formula & symmetry & system & functional & result \\
\hline
CdGeN₂ (cadmium germanium nitride) & - & (010)-oriented film, ≈14-Å-thick layer with the outermost Cd substituted by Zn, indices in the ordered crystal's lattice basis & DFT (PBEsol) & mean distance to the nearest neighbour 1.915 Å; height between the outermost atoms 12.39 Å; distance from a replaced site to the nearest atom of the rest of the film 1.909 Å \\
monoclinic AgRhSr₄ & C2/c, monoclinic & (010) surface, d_slab = 14.4 Å & r2SCAN meta-GGA & mean distance to the nearest neighbour 3.141 Å; distance between the film's outermost nuclei 12.22 Å; shortest distance between two atoms 3.035 Å \\
rhombohedral GaNTi₂ & R3m, rhombohedral & (112̄0) surface, d_slab = 7.4 Å & r2SCAN meta-GGA & mean distance to the nearest neighbour 2.173 Å; distance between the film's outermost nuclei 5.916 Å; shortest distance between two atoms 1.926 Å \\
LiBeAs & P63mc & (11-20) surface, 3.8 Å film & HSE06 hybrid DFT & mean distance to the nearest neighbour 2.256 Å; distance between the film's outermost nuclei 2.506 Å; shortest distance between two atoms 2.193 Å \\
tetragonal MgSc₅Zn₄ & P4/mmm, tetragonal & (110) surface, d_slab = 9.3 Å & r2SCAN meta-GGA & mean distance to the nearest neighbour 2.858 Å; distance between the film's outermost nuclei 7.221 Å; shortest distance between two atoms 2.802 Å \\
TlAu3O6 & C2/m & sheet, 2 layers & HSE06+D3 & mean distance to the nearest neighbour 1.999 Å; height between the outermost atoms 5.210 Å; mean spacing of the layers 3.642 Å \\
orthorhombic Nb₂Sn₃ & Cmce, orthorhombic & (001) surface, d_slab = 7.1 Å & r2SCAN meta-GGA & mean distance to the nearest neighbour 2.760 Å; distance between the film's outermost nuclei 6.583 Å; shortest distance between two atoms 2.514 Å \\
rhombohedral Nb₄Rh & R3̄m, rhombohedral & (0001) surface, d_slab = 13.8 Å & r2SCAN meta-GGA & mean distance to the nearest neighbour 2.671 Å; distance between the film's outermost nuclei 12.59 Å; shortest distance between two atoms 2.524 Å \\